{"compound": "gas-phase dissociative ionization e⁻ + InMe2(NMe2) → InMe(NMe2)⁺ + CH3 + 2 e⁻", "method": "B2GP-PLYP-D3(BJ)//ωB97X-D3(BJ)", "remark": "not checked against measurements", "0 K thermochemical limit for the reaction [eV]": 8.72}
{"compound": "BN", "space_group": "P63/mmc", "system": "layered hexagonal structure, in tension along [0001], other stresses relaxed", "method": "r²SCAN+rVV10", "stiffness of the softest long-wavelength acoustic mode at a tensile strain of 12.5% [GPa]": -0.1}
{"compound": "wurtzite AlN", "space_group": "P63mc", "system": "La on Al's site, with the pure elements as reservoirs", "method": "r²SCAN with HSE06 band edges", "remark": "not converged with the cell's size; not checked against measurements", "defect formation energy E^f for a mid-gap Fermi level [eV]": 3.33, "most stable charge state with the Fermi level at midgap [e]": 0.00}
{"compound": "amorphous MoO3 with 4.1 OH/nm² (model of the native oxide on Mo)", "system": "MoCl5 adsorbed on a full inhibitor layer of ethanol (bound by EtOH + OH* → C2H5O* + H2O; 3.4 per nm²), lateral cell area: 1.46 nm²", "method": "transition-state theory on rev-vdW-DF2//r²SCAN+rVV10", "remark": "not checked against measurements; one patch of a glass that a learned potential made; with estimated vibrations", "Arrhenius activation energy for molecular desorption (400 °C) [eV]": 1.16, "log10(k_des/s⁻¹) for molecular desorption at 250 °C": 6.1, "log10(k_des/s⁻¹) for molecular desorption at 400 °C": 8.7, "log10(k_des/s⁻¹) for molecular desorption at 550 °C": 10.2}
{"compound": "Hf0.5Zr0.5O2:Al,Sc (P21/c monoclinic), Al on 3.12% and Sc on 3.12% of cation sites, compensating vacancies on 1.56% of O sites", "system": "fully relaxed, single Hf15Zr15AlScO63 SQS", "method": "r²SCAN+rVV10", "angle between the a and c axes of the monoclinic cell (β) [°]": 99.5, "average volume per cation [Å3]": 34.42}
{"compound": "O-covered Mo(110) (0.50 ML, threefold sites, 2×1)", "system": "C atom (bonded to O and Ru, and to 3 Mo of the surface) of intact adsorbed RuCpEt(CO)2, at a coverage of 0.89/nm²", "method": "r²SCAN on r²SCAN+rVV10 geometries", "ground-state QTAIM charge of C [e]": 0.21, "C Bader charge (core-hole state, incl. hole charge) [e]": -0.42, "adsorbate Bader electron gain in the core-hole state (overstates charge transfer)": 1.01}
{"compound": "4-atom W cluster on bare WC(0001), ending in W", "system": "lowest in energy among the flat-lying isomers", "method": "r²SCAN+rVV10", "shortest W-W bond length in the cluster [Å]": 2.50, "distance to the nearest surface W atom [Å]": 2.54, "total Bader charge of the cluster [e]": -0.55, "Hirshfeld net spin population N↑ − N↓ of the cluster [μ_B]": 0.0, "metal–support adhesion energy of the whole cluster, with the free cluster held in its adsorbed shape (positive if bound) [eV]": 15.57}
{"compound": "aqueous-phase scission of the gallium–phosphorus bond in Ga(OH)2(H2O)-PH2 (a molecular model for GaP) by HF", "system": "extra explicit waters: 2, etchant: 1 M, path: new group binds to the metal first", "method": "ωB97M-V/SMD//B3LYP-D4", "remark": "this method missed its lab check; includes the metal's uptake of water; the metal may hold too few waters", "electronic energy of the exit-channel complex relative to the separated-reactant asymptote [kJ mol⁻¹]": -71.5}